Calculated properties

According to LC-ωPBE-D3(BJ)/SMD//B3LYP-D4, Zr–O bond cleavage in the zirconium silicate cluster model Zr(OSiH<sub>3</sub>)<sub>2</sub>(OH)–OSiH<sub>3</sub> by HF with H<sub>3</sub>O⁺ in aqueous solution (3 further explicit waters, etchant at 1 mol/L, its parts already together, a path on which the metal first binds the new group) (remark: this method missed its lab check; includes the metal's uptake of water; the metal may hold too few waters; forms with a further bridge, which can be much lower, were left out) has a free energy of the pre-reaction complex with respect to the isolated reactants at 25 °C of -60.5 kJ/mol, a free energy of the Zr–F bond-forming transition state TS1 relative to the isolated reactants at 25 °C of -25.4 kJ/mol, a Gibbs energy change at 25 °C from the separated reactants to the first intermediate (bond uncleaved, metal bearing a new group other than water) of -31.6 kJ/mol, a free energy at 25 °C of the second activated complex (2 hydrogen transfers) relative to the sum of the individual reactant free energies of -27.0 kJ/mol, a G(INT2) − G(separated reactants) at 25 °C (bond intact, new non-aqua ligand on the metal) of -80.2 kJ/mol and a Gibbs free energy of the third intermediate (bond intact, new non-water ligand on the metal) relative to the separated reactants at 25 °C of -76.6 kJ/mol.

According to ωB97M-V/SMD//B3LYP-D4, HF-mediated Si–N bond breaking with H<sub>3</sub>O⁺ participation in the Si(OH)<sub>2</sub>F-NHSiH<sub>3</sub> cluster model of SiN_x in aqueous media (3 further explicit waters, etchant at 1 mol/L, its parts already together, associative path) (remark: this method missed its lab check) has a free energy of the pre-reaction complex with respect to the isolated reactants at 25 °C of 26.9 kJ/mol.

According to LC-ωPBE-D3(BJ)/SMD//B3LYP-D4, the reaction of HCl with Y(OH)F(H<sub>2</sub>O)–OY(OH)<sub>2</sub>(H<sub>2</sub>O) (model compound for Y<sub>2</sub>O<sub>3</sub>) that cleaves the Y–O linkage in aqueous solution (3 further explicit waters, etchant at 1 mol/L, its parts already together, a path on which the metal first binds the new group) (remark: this method missed its lab check; includes the metal's uptake of water; the metal may hold too few waters; forms with a further bridge, which can be much lower, were left out) has a free energy of the pre-reaction complex with respect to the isolated reactants at 25 °C of -137.7 kJ/mol, a free energy of the Y–Cl bond-forming transition state TS1 relative to the isolated reactants at 25 °C of -115.5 kJ/mol and a G(product complex) − G(separated reactants) at 25 °C of -112.4 kJ/mol.

At the DLPNO-CCSD(T)/CBS//B3LYP-D4 plus ωB97M-V/SMD solvation level, the aqueous cleavage of the Si-N bond of Si(NH2)(OH)2-NH2 (a cluster model of silicon nitride) by two HF (3 further explicit waters, etchant at 1 mol/L, its parts already together, associative path) (remark: this method missed its lab check) shows a free energy of the pre-reaction complex with respect to the isolated reactants at 25 °C of -8.9 kJ/mol, a free energy of the Si–F bond-forming transition state TS1 relative to the isolated reactants at 25 °C of 7.6 kJ/mol, a ΔG of the first intermediate (adduct) vs. separated reactants at 25 °C of -47.8 kJ/mol, a free energy at 25 °C of the second activated complex (2 hydrogen transfers) relative to the sum of the individual reactant free energies of -33.9 kJ/mol, a G(INT2, adduct) − G(separated reactants) at 25 °C of -85.1 kJ/mol and a free energy of the Si–F bond-forming transition state TS3 relative to the isolated reactants at 25 °C of -46.2 kJ/mol.